Calculated properties

Fe₂Ga (P6₃/mmc, hexagonal); r²SCAN + SOC; orbital moment μ_L of Ga for spins parallel to the c axis -0.003 Bohr magnetons; Ga orbital magnetic moment (spin quantization axis along a) -0.002 Bohr magnetons
Ra₂CeReO₆ (Fm-3m, cubic); r²SCAN + SOC; orbital moment μ_L of Ce for spins parallel to the c axis -0.193 Bohr magnetons; orbital moment μ_L of Re for spins parallel to the c axis -0.153 Bohr magnetons; orbital moment μ_L of O for spins parallel to the c axis 0.003 Bohr magnetons; Ce orbital magnetic moment (spin quantization axis along a) -0.015 Bohr magnetons; Re orbital magnetic moment (spin quantization axis along a) -0.145 Bohr magnetons; O orbital magnetic moment (spin quantization axis along a) 0.003 Bohr magnetons